DFT results

At the r2SCAN+U level, KTl2UCl6 [C2/m] shows a minimum U–Cl interatomic distance of 2.76 angstrom, a minimum K–Cl interatomic distance of 3.06 angstrom and a minimum Tl–Cl interatomic distance of 3.20 angstrom. According to r2SCAN+rVV10, monoclinic As$_2$Sb$_3$SeY$_6$ [C2/m, monoclinic] has a minimum Y–As interatomic distance of 2.90 angstrom, a minimum Y–Se interatomic distance of 2.97 angstrom and a minimum Y–Sb interatomic distance of 3.02 angstrom. According to r2SCAN, tetragonal Co$_4$Mn [I4/m, tetragonal] has a nearest-neighbour spacing d(Co–Co) of 2.41 angstrom and a minimum Mn–Co interatomic distance of 2.51 angstrom. According to r2SCAN+rVV10, Rb6AuBr3Cl2 [C2/m] has a minimum Rb–Cl interatomic distance of 3.30 angstrom, a minimum Rb–Br interatomic distance of 3.36 angstrom and a minimum Rb–Au interatomic distance of 3.39 angstrom. According to r2SCAN+rVV10, rhombohedral Br$_6$In$_2$ScTl [R$\bar{3}$, rhombohedral] has a minimum Sc–Br interatomic distance of 2.64 angstrom, a minimum In–Br interatomic distance of 3.22 angstrom and a minimum Tl–Br interatomic distance of 3.25 angstrom. According to r2SCAN, tetragonal HfMg$_4$Pt$_{15}$ [P4/mmm, tetragonal] has a minimum Mg–Pt interatomic distance of 2.76 angstrom, a nearest-neighbour spacing d(Pt–Pt) of 2.77 angstrom and a minimum Hf–Pt interatomic distance of 2.79 angstrom. At the r2SCAN+rVV10 level, tetragonal BaHNa [P4/nmm, tetragonal] shows a minimum Ba–H interatomic distance of 2.64 angstrom and a nearest-neighbour spacing d(Na–Na) of 3.58 angstrom. At the r2SCAN level, orthorhombic B$_4$MoV [Immm, orthorhombic] shows a nearest-neighbour spacing d(B–B) of 1.74 angstrom, a minimum Mo–B interatomic distance of 2.33 angstrom and a minimum V–B interatomic distance of 2.33 angstrom. According to r2SCAN, tetragonal Au$_4$Mg$_3$Pd [P4/mmm, tetragonal] has a minimum Mg–Au interatomic distance of 2.80 angstrom and a minimum Pd–Au interatomic distance of 2.85 angstrom. At the r2SCAN+rVV10 level, monoclinic As$_2$Se$_3$TeY$_6$ [C2/m, monoclinic] shows a minimum Y–Se interatomic distance of 2.81 angstrom, a minimum Y–As interatomic distance of 2.82 angstrom and a minimum Y–Te interatomic distance of 3.03 angstrom. According to r2SCAN, monoclinic AgBiF$_6$K$_2$ [P2$_1$/c, monoclinic] has a minimum Bi–F interatomic distance of 2.26 angstrom, a minimum Ag–F interatomic distance of 2.43 angstrom and a minimum K–F interatomic distance of 2.64 angstrom. At the r2SCAN level, orthorhombic B$_4$CrMg [Immm, orthorhombic] shows a nearest-neighbour spacing d(B–B) of 1.70 angstrom, a minimum Cr–B interatomic distance of 2.37 angstrom and a minimum Mg–B interatomic distance of 2.38 angstrom. According to r2SCAN+U+rVV10, tetragonal Cl$_5$MnRb$_3$ [I4/mcm, tetragonal] has a minimum Mn–Cl interatomic distance of 2.35 angstrom and a minimum Rb–Cl interatomic distance of 3.19 angstrom. At the r2SCAN level, tetragonal Mg$_3$PtRh$_2$ [P4/mmm, tetragonal] shows a minimum Mg–Rh interatomic distance of 2.66 angstrom and a minimum Mg–Pt interatomic distance of 2.72 angstrom. According to r2SCAN+rVV10, monoclinic AgBr$_5$Hg$_2$ [Cm, monoclinic] has a minimum Hg–Br interatomic distance of 2.57 angstrom and a minimum Ag–Br interatomic distance of 2.68 angstrom. At the r2SCAN level, NiIrSn2 [Pnnm] shows a minimum Ni–Ir interatomic distance of 2.64 angstrom and a minimum Ni–Sn interatomic distance of 2.65 angstrom.